Relaxed structures from a DFT study of randomly placed Cu atoms on Al sites in Al3Sc (Pm-3m); 12.0 per 100 lattice sites, or 16% of the Al sites

They can include metastable forms, forms that only their symmetry keeps from distorting, and reference structures, such as a clean host or a free molecule. Many lattices were held, and may come from another functional. Learned potentials proposed many of the starting structures, and made any amorphous part.

A periodic cell (131 Al, 25 Cu and 52 Sc atoms), relaxed in PBEsol with the lattice free:
208
Lattice="-0.0026 8.0663 -12.1197 -0.0015 12.1014 8.081 16.1462 -0.003 0.0015" pbc="T T T"
Sc 4.052 8.055 -12.092
Sc 12.094 8.058 -12.095
Sc 16.129 8.064 -12.096
Al 2.01 8.014 -10.063
Al 6.067 8.043 -10.093
Al 10.097 8.009 -10.054
Al 14.122 8.035 -10.089
Al 4.036 10.079 -10.085
Al 8.073 10.077 -10.092
Al 12.167 10.086 -10.034
Al 16.089 10.072 -10.039
Cu 2.018 6.017 -8.14
Al 6.059 6.026 -8.078
Cu 10.094 6.036 -8.102
Sc 0.018 8.058 -8.064
Sc 4.043 8.056 -8.087
Sc 8.05 8.082 -8.086
Sc 12.11 8.051 -8.09
Al 2.05 10.091 -8.071
Cu 14.129 10.093 -8.071
Sc 0.036 12.131 -8.072
Sc 4.024 12.144 -8.096
Sc 8.08 12.096 -8.076
Al 6.082 14.118 -8.059
Al 14.134 6.051 -8.032
Al 6.007 10.106 -7.998
Al 10.101 10.052 -8.018
Sc 12.064 12.162 -8.046
Al 10.039 14.219 -7.948
Al 14.151 4.043 -6.056
Al 0.237 6.003 -6.108
Al 3.828 5.995 -6.129
Al 8.227 6.102 -6.126
Al 11.956 6.107 -6.107
Al 6.014 8.088 -6.061
Cu 10.091 8.092 -6.058
Al 14.132 8.105 -6.097
Cu 4.06 10.095 -6.07
Al 8.121 10.067 -6.056
Al 12.121 10.064 -6.096
Al 16.108 10.083 -6.071
Al 14.115 12.06 -6.115
Cu 8.047 14.109 -6.069
Cu 10.114 16.154 -6.078
Al 2.065 8.226 -6.035
Al 2.058 11.972 -6.014
Al 6.061 12.176 -6.019
Al 10.043 12.271 -5.999
Al 4.042 14.099 -6
Al 16.118 14.124 -6.036
Al 12.054 14.206 -6.01
Al 6.109 15.99 -5.996
Al 2.014 16.113 -6.044
Al 14.073 16.435 -6.037
Al 10.147 18.097 -4.181
Sc 8.051 4.069 -4.061
Sc 12.132 4.054 -4.055
Al 5.996 6.056 -4.054
Al 10.093 6.1 -4.06
Al 14.153 6.061 -4.075
Sc 0.019 8.051 -4.06
Sc 4.024 8.076 -4.056
Al 6.008 10.127 -4.059
Al 10.097 10.081 -4.107
Sc 8.055 12.109 -4.055
Sc 12.147 12.097 -4.064
Sc 16.122 12.094 -4.074
Sc 8.142 16.08 -4.06
Sc 16.141 16.148 -4.051
Al 1.999 18.195 -4.087
Sc 0.014 4.046 -4.005
Sc 4.033 4.022 -4.046
Al 2.065 6.041 -3.993
Sc 8.036 8.078 -4.033
Sc 12.143 8.085 -4.026
Cu 1.998 10.082 -4.036
Al 14.184 10.085 -3.984
Sc 4.02 12.085 -4.036
Cu 6.06 14.102 -4.046
Cu 10.104 14.114 -4.039
Al 14.12 14.132 -3.955
Sc 4.004 16.139 -4.028
Sc 12.104 16.142 -4.034
Al 6.075 18.105 -4.044
Sc 8.096 20.139 -4.047
Al 1.977 14.092 -3.941
Cu 14.115 18.148 -3.941
Al 8.135 2.011 -2.073
Al 12.08 1.992 -2.056
Al 10.101 3.995 -2.076
Al 4.012 10.115 -2.062
Al 1.913 11.986 -2.053
Al 10.137 12.251 -2.093
Al 4.161 14.047 -2.07
Al 7.967 14.058 -2.087
Al 6.067 16.084 -2.076
Al 0.056 1.962 -2.014
Al 3.964 1.976 -2.018
Al 14.138 4.04 -2.009
Al 6.005 4.07 -2.028
Al 2.07 4.172 -1.959
Al 0.038 6.07 -1.971
Cu 4.05 6.056 -2.024
Al 8.076 6.056 -2.029
Al 12.133 6.059 -2.022
Al 5.995 8.026 -2.034
Al 2.007 8.115 -2.043
Al 10.086 8.096 -2.035
Al 14.184 8.125 -2.002
Al 8.03 10.146 -2.032
Al 12.106 10.116 -2.015
Cu 16.121 10.09 -2.021
Cu 6.043 12.077 -2.03
Al 14.185 12.114 -2.012
Cu 0.015 14.088 -2.015
Cu 12.112 14.12 -2.028
Al 10.135 16.01 -2.039
Al 1.975 16.129 -1.992
Al 14.127 16.107 -2.047
Al 3.975 18.124 -1.979
Al 8.178 18.103 -1.989
Al 12.087 18.12 -2.013
Al 16.135 18.133 -2.011
Al 6.029 10.136 -0.079
Al 1.963 14.124 -0.063
Al 14.137 14.108 -0.096
Al 2.013 1.979 -0.022
Al 6.069 2.007 -0.024
Al 10.103 2.009 0.037
Al 14.117 1.977 -0.038
Sc 4.042 4.011 0.017
Sc 8.072 4.037 -0.006
Sc 12.124 4.031 0.016
Sc 16.123 4.01 0.016
Cu 2.007 6.052 -0.008
Al 5.982 6.061 -0.038
Al 10.096 6.055 -0.012
Sc 0.021 8.078 -0.006
Sc 3.996 8.089 -0.04
Sc 8.062 8.084 -0.011
Sc 12.105 8.069 -0.016
Al 1.957 10.049 0.022
Al 10.13 10.109 0.032
Sc 3.972 12.087 -0.003
Sc 8.117 12.112 0.01
Sc 12.126 12.106 0
Al 6.055 14.047 -0.029
Al 10.138 14.115 -0.037
Sc 4.048 16.086 -0.039
Sc 8.069 16.08 -0.011
Sc 12.13 16.126 0.012
Sc 16.124 16.126 -0.011
Al 14.15 6.094 0.085
Al 14.106 10.03 0.095
Sc 16.115 12.064 0.053
Al 2.004 4.063 1.975
Al 6.042 4.06 2.025
Al 10.102 4.058 2.046
Al 0.096 6.134 1.999
Al 3.873 6.123 1.957
Al 8.087 6.067 2.024
Al 12.142 6.109 2.041
Cu 14.162 8.041 2.025
Cu 1.985 8.087 2.038
Al 6.012 8.061 1.996
Al 10.138 8.132 2.035
Al 3.958 10.03 2.012
Al 8.057 10.091 2.011
Cu 12.07 10.087 2.02
Al 1.984 12.081 2.028
Al 6.034 12.093 2
Al 3.944 14.146 1.996
Al 0.042 14.153 2.014
Cu 2.012 16.094 2.008
Al 6.04 16.137 1.999
Al 10.096 16.103 2.022
Al 14.133 3.995 2.092
Al 16.081 9.985 2.075
Al 14.082 11.959 2.073
Al 10.135 12.077 2.074
Al 8.145 14.1 2.064
Al 12.087 14.099 2.053
Al 2.02 6.094 4.038
Al 14.136 6.105 4.013
Sc 8.044 8.09 4.01
Sc 12.16 8.121 4.033
Al 1.997 10.071 4.037
Cu 14.139 10.078 4
Sc 4.028 12.098 4.015
Sc 8.063 12.061 4.045
Sc 16.134 12.094 4.033
Al 6.052 14.116 4.035
Sc 4.053 8.053 4.082
Sc 16.132 8.068 4.1
Al 10.15 10.046 4.118
Al 6.035 10.065 4.059
Sc 12.125 12.06 4.052
Al 2.01 14.125 4.055
Cu 10.101 14.115 4.051
Al 14.129 14.083 4.069
Al 10.124 12.108 6.026
Al 8.105 10.016 6.055
Al 0.062 10.136 6.063
Al 3.984 10.116 6.065
Cu 12.044 10.089 6.051
Al 14.07 11.812 6.082
Cu 2.015 12.107 6.064
Al 6.055 12.087 6.059

A periodic cell (131 Al, 25 Cu and 52 Sc atoms), relaxed in PBEsol with the lattice free:
208
Lattice="-12.108 -8.0754 -4.0333 -8.0708 4.0325 12.1067 -4.0324 12.1113 -8.0738" pbc="T T T"
Sc -16.133 4.038 -12.103
Cu -14.124 3.978 -10.076
Al -12.029 6.045 -10.136
Al -14.177 6.055 -8.392
Sc -16.162 4.049 -8.061
Sc -12.095 4.085 -8.071
Al -10.074 6.075 -8.051
Sc -12.099 8.037 -8.091
Sc -8.08 8.094 -8.056
Al -14.073 -2.038 -7.985
Cu -14.116 2.03 -8.039
Al -6.051 10.114 -8.025
Al -14.088 -0.007 -6.063
Al -16.112 1.971 -6.089
Al -12.142 2.018 -6.095
Al -8.096 2.014 -6.051
Al -14.12 4.017 -6.103
Al -18.18 4.066 -6.076
Al -16.09 6.072 -6.078
Al -6.01 12.213 -6.105
Cu -12.116 -2.054 -6.017
Al -10.146 -0.059 -6.034
Al -10.086 4.048 -6.043
Al -12.112 6.079 -6.021
Al -8.059 6.074 -6.049
Al -14.062 8.102 -6.048
Al -6.051 8.106 -6.045
Al -10.144 8.189 -5.994
Al -8.187 10.161 -5.993
Al -3.911 10.152 -5.99
Al -18.171 1.962 -4.126
Sc -16.153 4.037 -4.077
Sc -8.087 8.063 -4.06
Al -14.049 10.1 -4.054
Sc -8.034 12.159 -4.051
Sc -12.146 -4.103 -3.956
Al -14.078 -2.051 -4.045
Al -10.154 -2.054 -4.008
Sc -16.116 -0.006 -4.011
Sc -12.103 0.031 -3.996
Sc -8.083 -0.023 -4.045
Al -10.048 2.019 -4.011
Al -6.055 2.018 -4.024
Al -14.115 2.067 -3.98
Sc -12.072 4.019 -4.034
Sc -4.034 4.047 -3.997
Sc -8.076 4.07 -4.038
Al -18.158 6.059 -4.043
Al -6.053 6.087 -3.99
Sc -16.113 8.074 -4.03
Sc -12.059 8.125 -3.972
Sc -4.023 8.057 -4.043
Cu -10.075 10.102 -4.045
Al -6.062 10.068 -3.997
Al -14.054 6.009 -3.871
Al -10.136 6.098 -3.845
Al -8.162 10.014 -2.079
Al -10.138 11.956 -2.103
Cu -12.175 -6.072 -2.013
Cu -14.135 -3.992 -2.003
Cu -10.111 -3.955 -2.014
Al -16.075 -2.064 -2.017
Al -12.107 -2.074 -2
Al -8.134 -2.043 -2.005
Al -14.111 -0.013 -2.012
Al -6.109 0.053 -2.001
Al -10.054 0.162 -1.96
Cu -8.059 2.03 -2.018
Al -3.965 2.024 -1.982
Al -16.121 2.052 -2.035
Al -12.123 2.069 -1.971
Al -10.054 3.916 -1.965
Al -18.167 4.023 -2.037
Cu -14.125 4.021 -2.023
Al -6.098 3.963 -2.012
Al -1.985 4.026 -1.981
Al -20.186 6.04 -2.012
Al -16.123 6.016 -2.018
Cu -12.115 6.056 -2.008
Al -8.038 6.123 -2.009
Al -4.095 6.1 -2.003
Al -18.141 8.108 -1.974
Al -14.05 8.122 -2.016
Cu -10.066 8.084 -2.004
Cu -6.072 8.074 -2.024
Al -16.16 10.093 -1.985
Cu -12.128 10.096 -2.02
Al -14.069 -5.984 -0.131
Al -14.109 6.006 -0.116
Al -10.1 6.076 -0.138
Al -10.183 10.038 -0.084
Al -10.085 14.164 -0.064
Sc -16.162 -4.064 -0.009
Sc -12.088 -4.018 0.012
Al -14.159 -2.062 0.011
Al -10.047 -2.04 0
Sc -16.14 0.006 -0.028
Sc -12.119 -0.022 -0.002
Sc -8.072 0.011 0.005
Sc -4.057 -0.013 0.001
Al -18.172 2 -0.006
Cu -10.082 2.026 0.011
Al -6.073 2 0.025
Cu -2.025 2.01 -0.026
Al -14.123 2.062 -0.033
Sc -20.189 4.029 0.013
Sc -16.163 4.024 -0.001
Sc -12.1 4.059 0.007
Sc -8.061 4.051 -0.008
Sc -4.052 4.059 -0.024
Al -22.194 6.083 0.023
Al -6.081 6.097 -0.015
Sc -12.106 8.026 -0.012
Sc -20.179 8.062 0.004
Sc -16.095 8.055 -0.021
Sc -8.096 8.08 0.002
Cu -18.135 10.093 -0.007
Al -14.028 10.091 0.011
Sc -8.104 12.082 -0.039
Sc -12.089 12.154 -0.026
Al -6.122 -1.98 0.112
Al -18.131 6.057 0.056
Al -3.957 2.057 1.948
Al -14.164 -4.008 2.008
Cu -16.117 -2.03 2.015
Al -12.087 -2.017 2.028
Cu -8.096 -2.021 2.024
Al -18.125 -0.053 2.019
Al -14.167 -0.054 2.012
Al -10.054 0 1.977
Cu -6.051 0.022 2.008
Al -20.189 1.99 2.032
Al -16.158 2.011 2.028
Al -12.042 2.017 1.971
Al -8.083 2.005 1.968
Al -18.141 4.079 2.029
Al -14.175 4.101 2.002
Al -10.047 4.068 1.971
Al -6.068 4.12 2.002
Cu -16.159 6.049 2.027
Al -12.093 6.044 2.004
Cu -8.058 6.051 2.01
Al -14.128 8.04 1.998
Al -10.085 8.023 2.006
Al -6.086 7.99 2.021
Al -18.126 8.068 1.982
Al -16.181 10.087 1.96
Cu -12.099 10.085 1.985
Al -8.075 10.065 1.997
Al -10.134 12.044 1.995
Al -18.159 12.077 1.981
Al -14.071 12.068 2.012
Al -12.099 14.13 2.023
Al -22.189 4.037 2.063
Al -20.319 6.107 2.078
Al -18.107 -2.09 3.892
Al -14.163 -2.021 3.994
Sc -20.186 -0.081 4.009
Sc -12.089 -0.001 4.034
Sc -8.044 -0.011 3.982
Al -14.116 2.008 4.031
Al -6.046 2 3.973
Sc -20.165 4.033 4.024
Sc -12.114 4.026 3.994
Sc -8.052 4.021 3.988
Al -14.135 6.048 4.029
Al -18.136 6.066 3.978
Sc -12.106 8.045 4.014
Sc -16.133 8.089 4.041
Al -14.082 10.086 3.972
Al -10.135 10.071 3.979
Sc -16.127 -4.052 4.065
Sc -16.154 0.002 4.07
Al -18.218 1.984 4.096
Al -10.067 2.054 4.078
Sc -16.156 4.005 4.068
Al -10.11 5.984 4.122
Al -6.02 6.003 4.134
Sc -8.079 8.042 4.055
Sc -12.091 12.134 4.064
Al -10.02 -0.066 6.037
Al -12.055 2.062 6.045
Al -8.031 2.087 6.024
Al -4.103 2.051 6.037
Cu -10.073 4.013 6.038
Cu -6.07 4.015 6.046
Al -8.073 5.933 6.035
Cu -12.137 6.036 6.047
Al -18.154 -4.004 6.075
Al -20.219 -2.025 6.102
Al -16.132 -2.02 6.11
Al -14.114 -0.053 6.1
Al -18.227 -0.013 6.088
Al -16.133 2.003 6.072
Al -14.077 4.09 6.052
Al -14.077 8.012 6.059
Al -10.132 8.019 6.051
Al -12.1 10.074 6.053
Al -10.148 5.982 7.914
Al -10.071 2.07 8.012
Sc -16.17 0 8.078
Sc -12.058 0.019 8.065
Al -14.128 2.009 8.074
Sc -12.128 4.022 8.103
Sc -8.069 4.041 8.111
Al -18.217 -2.033 8.375
Al -12.107 2.015 10.107
Al -10.094 4.076 10.121

A periodic cell (131 Al, 25 Cu and 52 Sc atoms), relaxed in PBEsol with the lattice free:
208
Lattice="-4.0417 12.1191 0.0052 0.0026 -0.0061 -16.1041 -16.1412 -4.0312 0.001" pbc="T T T"
Sc -12.138 -0.029 -16.095
Sc -8.081 0.017 -16.09
Sc -3.994 0.03 -16.097
Al -14.111 2.014 -16.065
Al -6.044 2.017 -16.092
Sc -20.171 8.074 -16.089
Al -14.171 -2.028 -16.029
Al -1.95 2.072 -15.972
Al -14.188 6.118 -15.927
Al -8.107 6.048 -14.191
Al -3.891 6.006 -14.178
Al -10.092 8.098 -14.178
Al -12.059 -2.07 -14.091
Cu -16.113 -2.006 -14.081
Al -6.038 -0.078 -14.122
Al -14.145 -0.004 -14.086
Al -10.13 0.049 -14.097
Al -1.97 0.003 -14.078
Al -16.309 1.971 -14.149
Cu -12.102 2.017 -14.091
Al -8.044 2.019 -14.088
Al -4.013 2.072 -14.095
Al -14.125 3.995 -14.108
Al -10.133 4.042 -14.143
Cu -2.011 4.024 -14.095
Al -18.117 4.075 -14.135
Al -6.031 4.133 -14.141
Cu -16.187 6.069 -14.098
Al -12.058 6.091 -14.14
Al -18.16 8.038 -14.075
Al -6.039 7.984 -14.14
Cu -14.153 8.123 -14.106
Al -12.106 10.069 -14.125
Al -8.08 10.096 -14.118
Al -4.064 10.084 -14.089
Al -14.184 6.121 -12.276
Al -14.087 2.02 -12.155
Al -1.948 2.062 -12.23
Al -10.071 -2.067 -12.127
Al -14.196 -2.035 -12.138
Sc -16.139 0.035 -12.053
Sc -12.118 -0.037 -12.067
Sc -8.046 -0.038 -12.073
Sc -4.003 0.011 -12.092
Al -10.135 2.029 -12.138
Al -6.035 2.005 -12.074
Sc -16.131 4.013 -12.112
Sc -4.04 4.048 -12.061
Sc -12.115 4.09 -12.081
Sc -8.068 4.059 -12.097
Al -18.145 6.007 -12.062
Al -2.027 6.058 -12.06
Sc -16.177 8.088 -12.051
Sc -12.095 8.084 -12.096
Sc -8.066 8.054 -12.127
Sc -4.03 8.066 -12.133
Al -10.082 6.106 -12.049
Al -6.043 6.095 -12.037
Al -10.017 10.033 -11.954
Sc -4.065 12.054 -12.027
Al -6.112 10.027 -11.934
Al -10.069 -0.028 -10.073
Al -12.107 2.029 -10.078
Al -8.051 2.008 -10.069
Al -16.185 2.07 -10.059
Cu -18.188 4.04 -10.062
Al -10.078 4.043 -10.069
Al -6.052 4.04 -10.059
Al -14.132 4.059 -10.076
Al -16.191 6 -10.08
Al -12.071 6.115 -10.069
Al -8.062 6.147 -10.071
Al -4.034 6.151 -10.066
Cu -6.048 8.047 -10.068
Al -14.124 8.066 -10.076
Cu -10.061 8.051 -10.069
Cu -8.072 10.098 -10.074
Al -16.224 -2.035 -10.026
Al -12.127 -2.029 -10.047
Al -5.992 -0.107 -10.022
Al -2.047 -0.11 -9.98
Al -14.137 -0.006 -10.047
Al -3.959 1.998 -10.021
Al -2.03 3.992 -10.043
Al -18.185 8.087 -10.047
Al -11.968 10.029 -9.991
Al -4.119 9.979 -10.002
Sc -16.162 0.024 -8.063
Sc -12.084 0.022 -8.066
Cu -2.023 2.002 -8.066
Sc -4.053 4.071 -8.055
Al -18.175 5.996 -8.085
Al -10.07 6.131 -8.082
Al -6.062 6.109 -8.102
Al -2.031 6.085 -8.09
Sc -16.154 8.049 -8.06
Sc -8.047 8.169 -8.106
Al -10.116 -2.033 -7.995
Sc -8.063 0.018 -8.035
Sc -4.046 -0.026 -8.044
Al -14.134 1.995 -7.977
Al -10.079 2.03 -8.038
Al -6 2.02 -8.022
Sc -16.131 4.033 -8.006
Sc -8.056 4.046 -8.032
Sc -12.11 4.059 -8.04
Al -14.137 6.059 -8.048
Sc -20.146 8.081 -8.038
Sc -12.139 8.063 -8.013
Sc -4.047 8.052 -7.986
Cu -10.074 10.097 -8.035
Cu -6.06 10.112 -8.026
Al -14.068 -1.954 -7.889
Al -16.174 -1.968 -6.09
Al -2.047 0.097 -6.112
Al -2.073 3.955 -6.065
Al -10.063 8.135 -6.079
Al -12.019 10.119 -6.075
Al -8.046 10.123 -6.075
Al -4.11 10.11 -6.057
Cu -12.076 -2.014 -6.037
Cu -14.134 0.046 -6.038
Al -10.121 -0.042 -6.023
Al -6 0.102 -5.998
Al -16.184 1.977 -5.988
Al -12.144 1.989 -6.029
Al -8.037 2.023 -5.978
Cu -4.037 2.019 -6.046
Al -18.171 3.992 -5.981
Al -14.127 4.098 -5.967
Al -10.086 4.057 -6.025
Al -4.061 6.037 -5.959
Al -16.114 6.067 -5.972
Al -12.162 6.081 -5.97
Al -7.994 6.084 -6.004
Al -18.129 8.081 -6.036
Al -14.169 8.102 -5.971
Al -6.071 8.093 -6.023
Al -6.016 3.964 -5.948
Al -14.09 -1.954 -4.201
Sc -16.147 -3.995 -4.076
Al -14.15 1.989 -4.058
Al -2.064 2.02 -4.059
Al -10.118 -1.992 -4.018
Sc -16.177 -0.016 -4.019
Sc -12.111 0.016 -4.027
Sc -8.066 -0.024 -4.035
Sc -4.012 -0.014 -4.011
Al -10.078 1.981 -3.967
Cu -6.061 2.025 -4.005
Sc -16.16 4.039 -4.004
Sc -12.079 4.023 -4.003
Sc -4.028 4.03 -4
Sc -8.101 4.056 -4.003
Cu -6.047 6.049 -4.039
Al -18.218 6.056 -3.959
Cu -14.126 6.072 -4.021
Al -10.084 6.096 -4.025
Cu -2.058 6.05 -4.036
Sc -16.177 8.093 -3.992
Sc -12.083 8.132 -4.013
Sc -8.076 8.111 -3.997
Sc -4.056 8.075 -4.025
Al -10.073 10.122 -4.013
Al -6.02 10.103 -3.94
Al -6.059 4.095 -2.052
Al -16.158 -2.013 -2.015
Al -12.082 -1.978 -2.028
Al -8.071 -1.977 -1.975
Al -14.129 -0.006 -2.029
Cu -10.092 0.013 -2.006
Al -6.055 0.005 -2.003
Al -1.973 -0.02 -2.008
Al -16.239 2.026 -2.019
Al -12.072 1.987 -1.995
Al -8.064 1.992 -2.042
Al -4.07 2.018 -2.05
Al -18.201 3.982 -2.012
Al -14.127 4.093 -2.048
Al -10.09 4.129 -1.957
Al -2.028 4.121 -2.002
Al -16.097 6.06 -2.031
Al -12.134 6.079 -2.01
Al -8.013 6.073 -1.962
Al -4.051 6.06 -2.01
Al -14.134 8.022 -2.047
Al -6.026 8.013 -2.009
Al -18.215 8.065 -2.022
Al -8.138 10.11 -1.952
Cu -4.037 10.098 -2.015
Al -10.092 8.082 -1.924
Al -6.015 10.091 -0.069
Al -10.093 -2.009 -0.01
Sc -16.131 0.016 -0.019
Al -10.14 1.998 -0.002
Sc -16.133 4.038 -0.026
Sc -8.069 4.002 -0.018
Sc -4.033 4.022 -0.041
Sc -12.144 4.061 -0.018
Cu -6.045 6.05 0.001
Cu -2.039 6.05 -0.006
Al -18.155 6.056 -0.026
Cu -10.083 6.087 -0.013
Sc -16.171 8.105 -0.031
Sc -12.145 8.09 -0.017
Sc -8.042 8.097 0
Sc -4.028 8.08 -0.003
Cu -10.089 10.099 0.003
